Relaxed structures from a DFT study of interstitial Ta at the 90° Shockley partial in Si (Fd-3m)

They can include metastable forms and reference structures, such as a clean host or a free molecule. Learned potentials proposed many of the starting structures, and made any amorphous part.

The defect in the dipole's cell (Si576Ta, net moment 1 μB), relaxed in r2SCAN:
577
Lattice="18.8433 -18.9121 -0.0004 21.0148 18.9121 -0.0003 0 0 15.3992" pbc="T T T"
Si 16.48 -12.985 0.05
Si 23.088 -12.991 0.045
Si 18.689 -12.199 0.041
Si 25.26 -12.156 0.036
Si 11.915 -9.806 0.035
Si 14.179 -9.058 0.003
Si 9.703 -5.788 0.05
Si 30.658 5.743 0.048
Si 26.251 9.057 0.001
Si 28.492 9.854 0.035
Si 15.169 12.17 0.036
Si 21.753 12.21 0.041
Si 17.343 13.001 0.045
Si 21.014 -16.152 0.104
Si 16.595 -15.336 0.09
Si 7.473 -6.659 0.054
Si 9.695 -3.372 0.069
Si 31.781 -2.877 0.126
Si 5.068 -2.748 0.112
Si 35.435 2.737 0.103
Si 8.649 2.897 0.128
Si 30.602 3.298 0.083
Si 4.346 3.569 0.103
Ta 33.005 4.261 0.099
Si 32.99 6.734 0.079
Si 23.968 12.998 0.051
Si 17.245 15.353 0.103
Si 23.871 15.358 0.096
Si 19.422 16.16 0.104
Si 37.95 -0.394 0.193
Si 2.485 0.403 0.197
Si 4.741 -0.392 0.264
Si 35.689 0.393 0.267
Si 31.339 -0.593 0.535
Si 9.091 0.619 0.533
Si 29.067 -0.607 1.432
Si 11.36 0.627 1.422
Si 15.743 -0.397 1.687
Si 18.005 0.394 1.749
Si 24.672 0.404 1.691
Si 26.372 -5.921 1.84
Si 26.434 -3.582 1.8
Si 13.149 -3.476 1.822
Si 19.901 -3.54 1.824
Si 28.649 -2.891 1.782
Si 15.449 -2.743 1.816
Si 22.136 -2.734 1.813
Si 22.411 -0.385 1.75
Si 18.283 2.744 1.811
Si 24.963 2.75 1.818
Si 11.777 2.909 1.782
Si 27.26 3.489 1.832
Si 13.99 3.596 1.799
Si 20.518 3.55 1.823
Si 14.053 5.935 1.839
Si 15.307 -9.837 1.935
Si 21.951 -9.843 1.917
Si 28.522 -9.796 1.862
Si 17.535 -9.049 1.919
Si 24.146 -9.035 1.905
Si 30.739 -6.784 1.857
Si 17.564 -6.689 1.875
Si 24.167 -6.691 1.863
Si 13.085 -5.858 1.88
Si 19.796 -5.898 1.864
Si 20.629 5.909 1.864
Si 27.333 5.868 1.882
Si 16.258 6.704 1.862
Si 22.862 6.701 1.874
Si 9.688 6.8 1.858
Si 16.281 9.048 1.905
Si 22.896 9.064 1.917
Si 11.905 9.811 1.862
Si 25.128 9.848 1.931
Si 18.477 9.854 1.916
Si 17.711 -16.141 2.026
Si 19.906 -15.348 2.025
Si 13.151 -12.963 2.048
Si 19.796 -12.993 1.975
Si 15.365 -12.204 1.972
Si 21.992 -12.197 1.965
Si 10.799 -9.023 1.978
Si 10.825 -6.618 1.964
Si 32.917 -5.978 1.965
Si 6.317 -5.887 1.984
Si 32.857 -3.646 2.039
Si 6.245 -3.515 2.023
Si 34.991 -2.765 2.041
Si 8.465 -2.649 2.031
Si 31.897 2.643 2.016
Si 5.442 2.769 2.039
Si 7.57 3.662 2.041
Si 7.511 5.993 1.967
Si 29.595 6.617 1.965
Si 29.601 9.025 1.962
Si 18.441 12.208 1.964
Si 25.105 12.218 1.97
Si 20.639 13.002 1.972
Si 20.536 15.357 2.021
Si 22.732 16.152 2.028
Si 1.413 -0.4 2.115
Si 39.02 0.41 2.112
Si 34.295 3.531 2.074
Si 34.623 -0.418 2.21
Si 5.807 0.422 2.212
Si 8.087 -0.311 2.393
Si 32.354 0.338 2.39
Si 12.374 -0.306 3.417
Si 28.04 0.32 3.421
Si 25.749 -0.392 3.592
Si 14.668 0.404 3.587
Si 29.652 -3.742 3.731
Si 16.551 -3.54 3.748
Si 23.203 -3.528 3.741
Si 18.812 -2.751 3.744
Si 25.425 -2.737 3.717
Si 12.025 -2.648 3.739
Si 19.08 -0.4 3.681
Si 21.334 0.408 3.681
Si 14.997 2.748 3.715
Si 28.385 2.66 3.747
Si 21.602 2.759 3.745
Si 17.218 3.539 3.739
Si 23.862 3.549 3.75
Si 10.775 3.758 3.733
Si 18.644 -9.841 3.85
Si 25.229 -9.823 3.835
Si 20.858 -9.047 3.837
Si 27.425 -9.047 3.789
Si 14.198 -6.671 3.81
Si 20.887 -6.689 3.794
Si 27.427 -6.726 3.769
Si 29.646 -6.047 3.77
Si 16.453 -5.903 3.794
Si 23.101 -5.885 3.783
Si 17.323 5.896 3.782
Si 23.965 5.911 3.795
Si 10.782 6.063 3.77
Si 13 6.741 3.769
Si 19.537 6.699 3.793
Si 26.218 6.678 3.81
Si 13.002 9.061 3.789
Si 19.57 9.058 3.836
Si 15.198 9.837 3.834
Si 21.784 9.851 3.847
Si 16.569 -15.345 3.941
Si 16.475 -12.986 3.908
Si 23.089 -12.991 3.896
Si 18.688 -12.201 3.898
Si 25.26 -12.156 3.886
Si 11.926 -9.847 3.894
Si 14.169 -9.052 3.852
Si 7.473 -6.656 3.904
Si 9.703 -5.786 3.901
Si 9.695 -3.37 3.919
Si 30.707 3.388 3.913
Si 30.712 5.795 3.903
Si 32.935 6.669 3.92
Si 26.25 9.058 3.852
Si 28.49 9.856 3.885
Si 15.169 12.171 3.885
Si 21.753 12.211 3.891
Si 17.343 13 3.896
Si 23.968 12.999 3.9
Si 23.871 15.359 3.946
Si 21.016 -16.152 3.957
Si 31.777 -2.876 3.975
Si 5.067 -2.748 3.961
Si 37.956 -0.398 4.046
Si 2.483 0.403 4.047
Si 35.377 2.733 4.014
Si 8.649 2.897 3.978
Si 4.347 3.569 3.955
Si 17.245 15.351 3.955
Si 19.422 16.157 3.955
Si 4.74 -0.392 4.113
Si 35.695 0.378 4.118
Si 31.327 -0.595 4.375
Si 9.091 0.619 4.383
Si 29.059 -0.611 5.274
Si 11.361 0.627 5.272
Si 15.743 -0.397 5.537
Si 24.672 0.407 5.54
Si 26.434 -3.583 5.649
Si 28.648 -2.895 5.631
Si 22.411 -0.385 5.6
Si 18.004 0.395 5.599
Si 11.777 2.909 5.631
Si 13.991 3.596 5.648
Si 28.522 -9.796 5.712
Si 30.738 -6.785 5.707
Si 17.56 -6.692 5.724
Si 24.167 -6.692 5.713
Si 13.084 -5.855 5.729
Si 19.793 -5.9 5.714
Si 26.372 -5.921 5.69
Si 13.149 -3.474 5.673
Si 19.9 -3.541 5.673
Si 15.449 -2.742 5.666
Si 22.136 -2.735 5.662
Si 18.282 2.744 5.661
Si 24.962 2.753 5.669
Si 27.259 3.486 5.675
Si 20.516 3.55 5.673
Si 14.054 5.934 5.689
Si 20.627 5.909 5.714
Si 27.332 5.866 5.73
Si 16.258 6.704 5.711
Si 22.859 6.701 5.724
Si 9.69 6.8 5.707
Si 11.905 9.81 5.712
Si 13.087 -13.008 5.842
Si 19.797 -12.993 5.828
Si 15.319 -12.209 5.82
Si 21.993 -12.197 5.817
Si 15.296 -9.838 5.782
Si 21.951 -9.843 5.767
Si 17.528 -9.055 5.768
Si 10.809 -9.019 5.814
Si 24.146 -9.036 5.755
Si 10.825 -6.616 5.814
Si 32.916 -5.978 5.815
Si 6.317 -5.885 5.834
Si 7.512 5.993 5.817
Si 29.591 6.631 5.812
Si 16.281 9.048 5.754
Si 29.606 9.036 5.812
Si 22.895 9.064 5.767
Si 25.126 9.849 5.781
Si 18.477 9.853 5.766
Si 18.441 12.206 5.814
Si 25.105 12.219 5.819
Si 20.639 13.002 5.823
Si 17.698 -16.144 5.879
Si 19.896 -15.348 5.872
Si 32.855 -3.646 5.888
Si 6.245 -3.513 5.873
Si 34.986 -2.761 5.889
Si 8.465 -2.647 5.88
Si 31.942 2.66 5.878
Si 5.443 2.769 5.89
Si 34.157 3.533 5.885
Si 7.571 3.662 5.891
Si 20.535 15.358 5.873
Si 22.732 16.152 5.879
Si 1.414 -0.4 5.966
Si 39.02 0.409 5.966
Si 34.614 -0.415 6.067
Si 5.808 0.422 6.061
Si 8.087 -0.31 6.242
Si 32.333 0.324 6.24
Si 12.374 -0.305 7.267
Si 28.044 0.317 7.269
Si 25.75 -0.394 7.439
Si 14.667 0.405 7.437
Si 19.08 -0.4 7.53
Si 21.335 0.409 7.531
Si 27.425 -9.047 7.639
Si 20.886 -6.69 7.644
Si 27.427 -6.727 7.619
Si 29.646 -6.049 7.62
Si 16.453 -5.903 7.644
Si 23.1 -5.885 7.632
Si 29.651 -3.743 7.582
Si 16.552 -3.54 7.597
Si 23.203 -3.529 7.59
Si 18.813 -2.751 7.594
Si 25.425 -2.738 7.566
Si 12.024 -2.647 7.589
Si 14.995 2.749 7.565
Si 28.387 2.66 7.589
Si 21.601 2.76 7.595
Si 17.216 3.539 7.589
Si 23.86 3.55 7.598
Si 10.777 3.758 7.582
Si 17.321 5.896 7.632
Si 23.966 5.912 7.644
Si 10.782 6.063 7.62
Si 13 6.74 7.619
Si 19.535 6.699 7.643
Si 13.003 9.061 7.639
Si 23.092 -12.991 7.746
Si 18.673 -12.202 7.742
Si 25.262 -12.157 7.736
Si 11.926 -9.843 7.736
Si 18.64 -9.842 7.698
Si 25.229 -9.823 7.685
Si 14.167 -9.048 7.702
Si 20.855 -9.048 7.686
Si 14.198 -6.668 7.659
Si 9.702 -5.782 7.748
Si 30.713 5.799 7.749
Si 26.22 6.679 7.658
Si 19.569 9.057 7.686
Si 26.251 9.06 7.7
Si 15.199 9.836 7.684
Si 21.784 9.85 7.697
Si 28.49 9.861 7.734
Si 15.168 12.17 7.734
Si 21.754 12.21 7.741
Si 17.342 13.001 7.744
Si 23.968 12.999 7.75
Si 21.011 -16.153 7.804
Si 16.554 -15.347 7.795
Si 16.456 -12.988 7.752
Si 7.473 -6.653 7.753
Si 9.694 -3.368 7.769
Si 31.777 -2.883 7.827
Si 5.068 -2.748 7.811
Si 35.355 2.758 7.81
Si 8.652 2.897 7.827
Si 30.716 3.383 7.772
Si 4.344 3.569 7.803
Si 32.943 6.671 7.759
Si 17.242 15.353 7.803
Si 23.872 15.359 7.795
Si 19.418 16.161 7.805
Si 37.945 -0.393 7.896
Si 2.487 0.403 7.896
Si 4.743 -0.392 7.962
Si 35.685 0.401 7.964
Si 31.334 -0.604 8.234
Si 9.091 0.619 8.233
Si 29.062 -0.614 9.122
Si 11.361 0.627 9.122
Si 15.742 -0.397 9.387
Si 22.412 -0.385 9.449
Si 18.004 0.394 9.449
Si 24.674 0.406 9.388
Si 26.372 -5.922 9.539
Si 26.433 -3.584 9.499
Si 13.148 -3.474 9.523
Si 19.9 -3.541 9.523
Si 28.648 -2.897 9.481
Si 15.448 -2.742 9.516
Si 22.136 -2.735 9.511
Si 18.28 2.744 9.51
Si 24.965 2.752 9.514
Si 11.777 2.909 9.482
Si 27.264 3.487 9.52
Si 13.991 3.596 9.499
Si 20.513 3.551 9.521
Si 14.053 5.934 9.54
Si 15.295 -9.838 9.63
Si 21.95 -9.843 9.616
Si 28.522 -9.797 9.561
Si 17.527 -9.055 9.618
Si 24.146 -9.036 9.604
Si 30.739 -6.786 9.557
Si 17.56 -6.692 9.574
Si 24.166 -6.692 9.562
Si 13.084 -5.855 9.579
Si 19.793 -5.9 9.564
Si 20.626 5.909 9.563
Si 27.332 5.866 9.577
Si 16.258 6.704 9.562
Si 22.859 6.701 9.573
Si 9.69 6.799 9.557
Si 16.28 9.048 9.604
Si 22.895 9.064 9.617
Si 11.906 9.81 9.562
Si 25.126 9.849 9.629
Si 18.477 9.853 9.615
Si 17.7 -16.144 9.724
Si 19.897 -15.348 9.721
Si 13.086 -13.007 9.689
Si 19.793 -12.993 9.67
Si 15.318 -12.209 9.673
Si 21.99 -12.198 9.662
Si 10.808 -9.017 9.658
Si 10.824 -6.615 9.66
Si 32.917 -5.981 9.665
Si 6.317 -5.885 9.684
Si 32.856 -3.65 9.739
Si 6.245 -3.513 9.723
Si 34.987 -2.761 9.738
Si 8.465 -2.647 9.73
Si 31.943 2.659 9.74
Si 5.445 2.769 9.736
Si 34.159 3.534 9.709
Si 7.572 3.661 9.739
Si 7.513 5.993 9.667
Si 29.59 6.634 9.66
Si 29.605 9.038 9.659
Si 18.442 12.206 9.662
Si 25.105 12.22 9.669
Si 20.639 13.001 9.671
Si 20.536 15.357 9.72
Si 22.733 16.151 9.727
Si 1.416 -0.4 9.813
Si 39.024 0.408 9.81
Si 34.617 -0.415 9.911
Si 5.808 0.422 9.912
Si 8.087 -0.31 10.093
Si 32.335 0.322 10.1
Si 12.374 -0.306 11.117
Si 28.047 0.316 11.118
Si 25.752 -0.394 11.288
Si 14.668 0.405 11.287
Si 29.651 -3.746 11.432
Si 16.551 -3.541 11.447
Si 23.203 -3.529 11.44
Si 18.812 -2.752 11.443
Si 25.425 -2.738 11.416
Si 12.024 -2.648 11.44
Si 19.08 -0.4 11.38
Si 21.335 0.408 11.379
Si 14.996 2.748 11.416
Si 28.39 2.66 11.432
Si 21.599 2.759 11.441
Si 17.217 3.539 11.44
Si 23.856 3.549 11.441
Si 10.775 3.758 11.433
Si 18.642 -9.843 11.547
Si 25.229 -9.823 11.534
Si 20.856 -9.048 11.536
Si 27.425 -9.048 11.488
Si 14.198 -6.67 11.508
Si 20.886 -6.69 11.493
Si 27.427 -6.728 11.468
Si 29.646 -6.051 11.47
Si 16.452 -5.904 11.494
Si 23.1 -5.885 11.482
Si 17.322 5.896 11.482
Si 23.965 5.911 11.492
Si 10.782 6.063 11.471
Si 13 6.741 11.469
Si 19.537 6.699 11.493
Si 26.218 6.678 11.506
Si 13.002 9.061 11.489
Si 19.569 9.058 11.536
Si 26.25 9.059 11.548
Si 15.199 9.836 11.534
Si 21.784 9.851 11.547
Si 21.019 -16.152 11.65
Si 16.571 -15.346 11.646
Si 16.466 -12.988 11.598
Si 23.089 -12.991 11.593
Si 18.681 -12.203 11.589
Si 25.26 -12.157 11.584
Si 11.925 -9.843 11.577
Si 14.168 -9.052 11.552
Si 7.472 -6.656 11.603
Si 9.702 -5.785 11.597
Si 9.695 -3.37 11.619
Si 35.381 2.728 11.602
Si 30.716 3.397 11.631
Si 4.349 3.569 11.649
Si 30.712 5.804 11.593
Si 32.933 6.675 11.601
Si 28.489 9.857 11.583
Si 15.17 12.17 11.585
Si 21.753 12.211 11.591
Si 17.344 13 11.593
Si 23.968 12.999 11.6
Si 23.871 15.358 11.645
Si 31.778 -2.888 11.678
Si 5.068 -2.749 11.661
Si 37.961 -0.4 11.741
Si 2.485 0.403 11.746
Si 8.649 2.897 11.678
Si 17.246 15.351 11.651
Si 19.424 16.155 11.654
Si 4.741 -0.393 11.812
Si 35.703 0.379 11.811
Si 31.335 -0.612 12.091
Si 9.091 0.619 12.083
Si 29.062 -0.616 12.972
Si 11.361 0.628 12.972
Si 15.743 -0.397 13.237
Si 24.675 0.403 13.238
Si 26.432 -3.585 13.349
Si 28.647 -2.899 13.33
Si 22.412 -0.386 13.298
Si 18.005 0.394 13.298
Si 11.776 2.91 13.332
Si 27.245 3.493 13.346
Si 13.99 3.596 13.349
Si 28.522 -9.796 13.412
Si 30.739 -6.785 13.407
Si 17.561 -6.693 13.423
Si 24.166 -6.692 13.412
Si 13.085 -5.857 13.428
Si 19.793 -5.901 13.414
Si 26.372 -5.923 13.389
Si 13.149 -3.476 13.373
Si 19.9 -3.541 13.372
Si 15.449 -2.743 13.366
Si 22.136 -2.735 13.361
Si 18.283 2.744 13.361
Si 24.954 2.75 13.359
Si 20.518 3.55 13.373
Si 14.053 5.935 13.389
Si 20.628 5.909 13.414
Si 27.335 5.87 13.425
Si 16.258 6.704 13.412
Si 22.861 6.701 13.423
Si 9.688 6.8 13.407
Si 11.905 9.811 13.412
Si 13.117 -12.993 13.494
Si 19.797 -12.993 13.519
Si 15.339 -12.217 13.524
Si 21.992 -12.197 13.512
Si 15.298 -9.846 13.478
Si 21.951 -9.843 13.466
Si 17.529 -9.056 13.467
Si 10.798 -9.021 13.494
Si 24.146 -9.036 13.454
Si 10.825 -6.616 13.51
Si 32.918 -5.98 13.515
Si 6.317 -5.887 13.534
Si 34.266 3.495 13.509
Si 7.511 5.993 13.516
Si 29.598 6.621 13.508
Si 16.281 9.048 13.455
Si 29.601 9.027 13.509
Si 22.896 9.064 13.466
Si 25.127 9.848 13.479
Si 18.477 9.854 13.466
Si 18.441 12.208 13.513
Si 25.105 12.218 13.519
Si 20.639 13.001 13.522
Si 17.716 -16.141 13.574
Si 19.91 -15.348 13.565
Si 32.86 -3.649 13.59
Si 6.245 -3.515 13.573
Si 34.992 -2.763 13.585
Si 8.465 -2.649 13.58
Si 31.93 2.626 13.577
Si 5.442 2.769 13.587
Si 7.57 3.661 13.59
Si 20.537 15.356 13.572
Si 22.733 16.152 13.578
Si 1.414 -0.4 13.665
Si 39.022 0.41 13.663
Si 34.63 -0.414 13.761
Si 5.807 0.422 13.762
Si 8.087 -0.311 13.942
Si 32.352 0.324 13.94
Si 12.374 -0.306 14.967
Si 28.032 0.287 14.968
Si 25.74 -0.408 15.142
Si 14.667 0.404 15.137
Si 19.081 -0.401 15.229
Si 21.336 0.408 15.23
Si 27.425 -9.046 15.339
Si 20.885 -6.69 15.343
Si 27.428 -6.725 15.319
Si 29.646 -6.045 15.32
Si 16.453 -5.906 15.344
Si 23.099 -5.888 15.332
Si 29.654 -3.739 15.283
Si 16.551 -3.542 15.297
Si 23.198 -3.534 15.29
Si 18.813 -2.752 15.293
Si 25.418 -2.747 15.267
Si 12.024 -2.648 15.289
Si 28.312 2.633 15.269
Si 14.996 2.748 15.265
Si 21.604 2.759 15.293
Si 17.218 3.539 15.289
Si 23.865 3.549 15.297
Si 10.774 3.758 15.282
Si 17.323 5.896 15.332
Si 23.969 5.912 15.343
Si 10.781 6.063 15.32
Si 12.999 6.741 15.319
Si 19.537 6.699 15.343
Si 13.002 9.061 15.339
Si 18.644 -9.84 15.397
Si 25.229 -9.822 15.384
Si 20.857 -9.048 15.386
Si 14.197 -6.673 15.359
Si 26.224 6.677 15.357
Si 19.57 9.058 15.386
Si 15.199 9.836 15.385
Si 21.785 9.85 15.397
